First-principles data

lanthanum iridium silicide (La$_3$Ir$_2$Si$_4$) [C2/m]
functional: r2SCAN
states at the Fermi level: 0.63 per eV per atom

PdCu3Al2 [Fddd]
functional: r2SCAN
states at the Fermi level: 0.27 per eV per atom

Bi$_3$Y$_6$Sb$_2$Se [C2/m]
functional: r2SCAN+rVV10
states at the Fermi level: 0.20 per eV per atom

scandium cobalt arsenide (ScCo$_2$As$_2$) [P4/nmm]
functional: r2SCAN
states at the Fermi level: 0.49 per eV per atom

titanium iridium germanide (Ti$_6$Ir$_5$Ge) [C2/m]
functional: r2SCAN
states at the Fermi level: 0.45 per eV per atom

LaIrAl2 [Cmcm]
functional: r2SCAN
states at the Fermi level: 0.72 per eV per atom

CrMn$_3$ intermetallic [P$\bar{4}$m2]
functional: r2SCAN
states at the Fermi level: 0.50 per eV per atom

Hf$_2$Zr$_3$In intermetallic [Pmc2$_1$]
functional: r2SCAN
states at the Fermi level: 0.93 per eV per atom

BaSrCa$_2$Au$_4$ intermetallic [R$\bar{3}$m]
functional: r2SCAN
states at the Fermi level: 0.56 per eV per atom

La2ZnAs4 [I-4m2]
functional: r2SCAN
states at the Fermi level: 0.30 per eV per atom

C10H8Br4Cu2S8 [P21/c]
functional: r2SCAN+rVV10
states at the Fermi level: 0.19 per eV per atom

Y$_2$NiRh$_2$ intermetallic [Immm]
functional: r2SCAN
states at the Fermi level: 0.47 per eV per atom

V$_{12}$FeGa$_3$ intermetallic [Pmmm]
functional: r2SCAN
states at the Fermi level: 1.07 per eV per atom

Heusler MnFe$_2$Si
functional: r2SCAN
states at the Fermi level: 0.58 per eV per atom

YZr2 [Cmcm]
functional: r2SCAN
states at the Fermi level: 0.87 per eV per atom

CaNi$_2$Sn intermetallic [P6$_3$/mmc]
functional: r2SCAN
states at the Fermi level: 0.53 per eV per atom